We ran optB86b-vdW on r2SCAN geometries on vacancy-mediated migration of Zr in NiAl (nickel monoaluminide) [Pm3̄m, No. 221] (on Al's site, paired with a vacancy of Al) (remark: the same calculation in r2SCAN missed its lab check; an upper bound) and found that its activation energy of diffusion at a fixed vacancy concentration is 1.49 eV.